DFT results

Fe_Mo with an adjacent Se vacancy in freestanding single-layer 2H-MoSe₂ by HSE (remark: a hybrid suits the metal reservoir poorly; a lower bound, as the guest's own compounds aren't counted; not checked against measurements) -> formation energy when neutral (Mo-rich, with Fe from bcc Fe) 3.66 eV, formation energy when neutral (Se-rich, with Fe from bcc Fe) 2.51 eV
Ta_W in freestanding 1L WS₂ (2H phase, biaxial strain ε = +4%) by HSE (remark: a lower bound, as the guest's own compounds aren't counted; not checked against measurements) -> formation energy when neutral (W-rich, with Ta from bcc Ta) -1.16 eV, formation energy when neutral (S-rich, with Ta from bcc Ta) -3.75 eV
Cs_ad on free-standing ML 2H-WSe₂ by HSE (remark: depends on the cell's size; not checked against measurements) -> formation energy when neutral (from bcc Cs) -0.43 eV
Ru on Mo's site beside an adatom of H in free-standing monolayer 2H-MoS2 by rev-vdW-DF2 (remark: a lower bound, as the guest's own compounds aren't counted; not checked against measurements) -> formation energy when neutral (Mo-rich, with Ru from hcp Ru and H from H2 gas) 3.23 eV, formation energy when neutral (S-rich, with Ru from hcp Ru and H from H2 gas) 0.55 eV